1. AgFeO₄ [I4₁/a]: PBEsol+DMFT largest lasting moment of a d shell in the paramagnet 0.461 μB, largest instantaneous moment of a d shell 1.836 μB, mass enhancement of the quasiparticles 1.312
2. In₄Ag [I4/m], (100) surface plane, 10.3 Å thick film: HSE06 work function 4.0 eV
3. NbP₂ [P-1]: PBEsol+DMFT largest lasting moment of a d shell in the paramagnet 0.000 μB, largest instantaneous moment of a d shell 1.695 μB, mass enhancement of the quasiparticles 1.046
4. SrGeTeO6 [P312], (11-20) surface, 5.1 Å film: LDA electron affinity 4.1 eV
5. Ba5Ta4O15 [P-3m1], Ir substituting for Ta (3-fold site), 1 in 4: r2SCAN+rVV10 (remark: doubtful: differences from other cells or methods may come from unequal k-meshes, smearings or other settings) largest spin moment on one atom 0.830 μB
6. In4NP3 [Pmm2], neutral P-on-In antisite (next to 1 N), 32-atom cell, from the pure elements: OFR2 (remark: doubtful: it includes the strain energy of another functional's geometry) defect formation energy 1.7 eV
7. InAgSO [P2/m]: HSE06 hole mass (harmonic mean over directions) 0.523 m_e
8. Y4Pd3Cu [Pmm2], neutral Y vacancy (next to 2 Cu and 5 Pd), 32-atom cell, from the pure elements: PBEsol (remark: doubtful) defect formation energy 3.2 eV
9. α-PbO₂, Sc incorporated on the Pb sublattice, 1 in every 8 substituted: r2SCAN net spin moment of the cell 1 μB, largest spin moment on one atom 0.482 μB
10. MgS [Cm]: LDA theoretical band gap 3.2 eV
11. NbTa₂CN₂ [P3m1]: PET-OMat-S (machine-learned potential) lowest optical phonon at the zone centre (negative if imaginary) 109.4 cm⁻¹
12. cubic ZrN, Fe incorporated on the Zr sublattice, 1 in every 16 substituted: r2SCAN lattice constant a 4.572 Å, mean distance from the doped site to its 6 nearest neighbours 2.295 Å, change in volume per atom -0.915 %
13. Y2Pt9Sb [P4/mmm], Ti substituting for Y, 1 in 4: SevenNet-l3i5 (machine-learned potential) substitution energy 0.4 eV
14. NbMoRu6 [P4/mmm]: MS-B86bl density of states within about 0.4 eV of the Fermi level 1.005 states/eV per atom
15. Pb₃TeO₄I₂ [C2], neutral I on the Pb site (site 2 of 3), pure-element reservoirs, 30-atom supercell: r2SCAN defect formation energy 3.9 eV
16. CdAuCsTe₂ [C2/m], I incorporated on the Te sublattice, 1 in every 12 substituted: HSE06 (remark: doubtful: the cells may differ in a second way, such as a distortion that only some of them made, so their differences needn't come from the stated change) theoretical widest gap near the Fermi level 1.988 eV
17. ordered K₀.₅Na₀.₅AlSi [P4mm], Ge incorporated on the Al sublattice, 1 in every 16 substituted: HSE06 theoretical widest gap near the Fermi level 0.207 eV
18. Cd₂MgSe₂Te [P3m1], (11-20) surface plane, 8.7 Å thick film: HSE06 ionization potential 6.2 eV
19. RhLiRb₂Br₆ [P-3m1]: r2SCAN volume 30 Å³ per atom
20. Ta8Mo [I4/mmm], (101) surface, 12.3 Å film: vdW-DF-C09 (remark: doubtful) density of states within about 0.2 eV of the Fermi level 1.067 states/eV per atom
21. ZrTl₂Se₃ [P2₁/m], (010) surface plane, 8.0 Å thick film: mBEEF ionization potential 5.7 eV
22. CdGa2SnO6 [C2/c], (001) surface, 5.5 Å film: r2SCAN ionization potential 6.3 eV
23. Co2PdNi6 [C2/m], (001) surface, 21.3 Å film: PBEsol net moment 0.9 μB per atom
24. AlFe₃ [P6₃/mmc], (0001) surface plane, 10.3 Å thick film: PBEsol surface energy 2.3 J/m²